Calculated properties

At the r²SCAN level, tetragonal TiPt₂Cu in I4/mmm shows a principal EFG component V_zz at the Ti site of -1.34 ×10²¹ V/m², an EFG asymmetry parameter η at the Ti site of 0.00, a magnitude of C_Q(Ti) of 8.00 MHz, a highest nuclear quadrupole resonance frequency of titanium of 1.71 MHz, a principal EFG component V_zz at the Cu site of -3.10 ×10²¹ V/m² and an EFG asymmetry parameter η at the Cu site of 0.00.
According to r²SCAN, hexagonal Y₅As₃ in P6₃/mcm has a principal EFG component V_zz at the As site of 4.04 ×10²¹ V/m², an EFG asymmetry parameter η at the As site of 0.12, a magnitude of C_Q(As) of 30.4 MHz and a highest nuclear quadrupole resonance frequency of arsenic of 15.2 MHz.
At the r²SCAN level, Ba3ZrTa4O15 in P4/mbm shows a principal EFG component V_zz at the Zr site of -16.1 ×10²¹ V/m², an EFG asymmetry parameter η at the Zr site of 0.47, a magnitude of C_Q(Zr) of 68.6 MHz, a highest nuclear quadrupole resonance frequency of zirconium of 19.8 MHz, a principal EFG component V_zz at the Ta site of -14.4 ×10²¹ V/m² and an EFG asymmetry parameter η at the Ta site of 0.56.
At the r²SCAN+U level, FrMoF6 in Immm shows a principal EFG component V_zz at the Fr site of -4.86 ×10²¹ V/m², an EFG asymmetry parameter η at the Fr site of 0.05, a principal EFG component V_zz at the Mo site of 17.5 ×10²¹ V/m², an EFG asymmetry parameter η at the Mo site of 0.06, a magnitude of C_Q(Mo) of 9.30 MHz and a highest nuclear quadrupole resonance frequency of molybdenum of 2.79 MHz.
At the r²SCAN level, rhombohedral La₄MgAgZn₂ in R-3m shows a principal EFG component V_zz at the Mg site of -0.26 ×10²¹ V/m², an EFG asymmetry parameter η at the Mg site of 0.00, a magnitude of C_Q(Mg) of 1.26 MHz, a highest nuclear quadrupole resonance frequency of magnesium of 0.377 MHz, a principal EFG component V_zz at the Ag site of 2.97 ×10²¹ V/m² and an EFG asymmetry parameter η at the Ag site of 0.00.
At the r²SCAN level, tetragonal TiTaNiPd in P4mm shows a principal EFG component V_zz at the Ti site of 0.94 ×10²¹ V/m², an EFG asymmetry parameter η at the Ti site of 0.00, a magnitude of C_Q(Ti) of 5.60 MHz, a highest nuclear quadrupole resonance frequency of titanium of 1.20 MHz, a principal EFG component V_zz at the Ta site of 11.7 ×10²¹ V/m² and an EFG asymmetry parameter η at the Ta site of 0.00.
At the r²SCAN+rVV10 level, monoclinic Rb₂SnI₅ in Cm shows a principal EFG component V_zz at the Rb site of -2.21 ×10²¹ V/m², an EFG asymmetry parameter η at the Rb site of 0.43, a magnitude of C_Q(Rb) of 7.14 MHz, a highest nuclear quadrupole resonance frequency of rubidium of 3.68 MHz, a principal EFG component V_zz at the Sn site of -4.82 ×10²¹ V/m² and an EFG asymmetry parameter η at the Sn site of 0.38.
At the r²SCAN+U level, orthorhombic FeAl₂TeO₈ in Cmmm shows a principal EFG component V_zz at the Fe site of 10.8 ×10²¹ V/m², an EFG asymmetry parameter η at the Fe site of 0.36, a principal EFG component V_zz at the Al site of 1.60 ×10²¹ V/m², an EFG asymmetry parameter η at the Al site of 0.62, a magnitude of C_Q(Al) of 5.68 MHz and a highest nuclear quadrupole resonance frequency of aluminum of 1.60 MHz.
According to r²SCAN+U+rVV10, trigonal KBaVCl₆ in P-31c has a principal EFG component V_zz at the Cl site of 8.74 ×10²¹ V/m², an EFG asymmetry parameter η at the Cl site of 0.42, a magnitude of C_Q(Cl) of 17.3 MHz and a highest nuclear quadrupole resonance frequency of chlorine of 8.87 MHz.
According to r²SCAN+rVV10, cubic Bi₃In₅S₁₂ in Ia-3d has a principal EFG component V_zz at the Bi site of -11.5 ×10²¹ V/m², an EFG asymmetry parameter η at the Bi site of 0.16, a magnitude of C_Q(Bi) of 117 MHz, a highest nuclear quadrupole resonance frequency of bismuth of 19.5 MHz, a principal EFG component V_zz at the S site of 4.74 ×10²¹ V/m² and an EFG asymmetry parameter η at the S site of 0.36.
According to r²SCAN+rVV10, monoclinic C₁₀H₆CuN₄O₄ in P2₁/c has a principal EFG component V_zz at the Cu site of -6.66 ×10²¹ V/m², an EFG asymmetry parameter η at the Cu site of 0.60, a magnitude of C_Q(Cu) of 35.4 MHz and a highest nuclear quadrupole resonance frequency of copper of 18.8 MHz.
According to r²SCAN, orthorhombic Tl₃ThF₇ in Cmcm has a principal EFG component V_zz at the Th site of 22.9 ×10²¹ V/m², an EFG asymmetry parameter η at the Th site of 0.07, a magnitude of C_Q(Th) of 1726 MHz and a highest nuclear quadrupole resonance frequency of thorium of 517 MHz.